Calculated properties

the reaction HCOOH* → HCOO* + H* on Rh(111) precovered with 1.3 acac per nm², 1.57 nm² cell, acac: acetylacetonate
functional: RPBE//rev-vdW-DF2
remark: not checked against measurements
energy of reaction with all species adsorbed separately: -0.45 eV

diamond cubic silicon, selenium–aluminum complex (Se_Si–Al_Si), N↑ − N↓ equivalent to 0 μB at q = +1 and 1 μB at q = 0
functional: HISS
remark: from an extrapolated curve; such barriers missed their lab check, and real ones can be far lower
E_b,n (classical, CC diagram, q = +1 before capture): 0.18 eV

the aqueous cleavage of the Si-N bond of SiF3-N(SiH3)2 (a cluster model of silicon nitride) by HF2⁻, 1 further explicit water, etchant at 1 mol/L, associative path
functional: ωB97M-V/SMD//B3LYP-D4
remark: this method missed its lab check; the change with temperature is unreliable; with so few waters the barrier may be far off; ωB97M-V's Si-N barriers are far below those from measured etch rates
largest free energy barrier at 80 °C measured from the reactants or any preceding minimum: 46.9 kJ mol⁻¹
log₁₀(k_TST/s⁻¹) per bond (80 °C, [etchant] = 1 M): 5.9

non-crystalline In–Ga–Zn oxide with [In]:[Ga]:[Zn] = 2:3:1, In atom (bonded to 5 O and 1 H; to 6 O without the defect; 1.92 Å from the defect) at interstitial H (charge -1; as H on metal; nearest metals In at 1.9 Å, In at 1.9 Å, In at 2.8 Å, Ga at 3.0 Å and Ga at 3.1 Å)
functional: LAK on r2SCAN geometries
remark: such values missed their lab check, which had only other elements; a learned potential made the glass; usually not the lowest form at this charge; includes a lasting rearrangement of the glass
¹¹⁵In NMR quadrupolar coupling parameter C_Q: 249 MHz

clean (110) facet of NiAl, ordered monolayer of the phosphonic acid C18H39O3P (R-PO(OH)2 → RPO3* + H2, R = octadecyl)
functional: r2SCAN+rVV10 on rev-vdW-DF2 geometries
remark: not checked against measurements; a small difference, which magnifies errors; at one density or more, the molecules pull a cation off the surface, and may etch it
energy change per molecule added on taking the packing density from 3.46 to 4.33 per nm² (negative if energy is released): -1.0 eV

F-43m CdTe containing 2.3×10²⁰ cm⁻³ of In_Cd defects (1.56% of Cd sites), regular array of uncharged dopant atoms, r2SCAN+rVV10-optimized cell of the undoped host, spin-orbit effects omitted
functional: TASK on r2SCAN geometries
remark: not checked against measurements; its carriers are neither clearly free nor bound
doping-induced valence band edge shift (aligned at the host cores): -0.008 eV
spectral weight retained by the valence band edge: 100 %
In share of the VB edge: 0.1 %
difference in valence band edge energy between spin channels (minority minus majority): 0.005 eV

alpha-quartz silicon dioxide, hydrogen–tin complex (H_i–Sn_Si), minimum-energy configuration at every charge state
functional: r2SCAN
remark: the supercell may bias an open shell's anisotropy; not checked against measurements
strain derivative of the formation energy in charge state 0 under tensile biaxial strain in the (001) plane: -137 meV/%
lowest slope of formation energy vs. tensile strain among defect orientations, uniaxial stress along [100], charge 0: -74 meV/%
highest slope of formation energy vs. tensile strain among defect orientations, uniaxial stress along [100], charge 0: -24 meV/%

a shorted capacitor of polar (Pca21) Hf0.5Zr0.5O2 (001) between Ti-ended TiN(111) electrodes, 8 cation planes thick, ordered alloy, rock-salt TiN strained to fit the film, abrupt single-domain model, polarization counted from cubic fluorite, with 1/2 N added for each outermost cation at its top interface, polarized toward the top interface
functional: TASK on r2SCAN+rVV10 geometries
remark: the same calculation in HSE06 missed its lab check; a band edge is near the Fermi level in r2SCAN+rVV10, so carriers may spill into the film; electrons in the film probably pin an interface's barrier
Φ_n (P pointing toward the interface): 0.22 eV